First-principles data

Calculations on a sheet of Sr2FeO2I2 with RPBE+U yield a calculated band gap of 0.0 eV.
Calculations on orthorhombic NiSi (space group Pnma) (+0.5% uniaxial strain along [010]) with PBE yield a calculated band gap of 0.0 eV. In experiments on unstrained NiSi (Pnma), the band gap is 0 eV (metallic, no gap).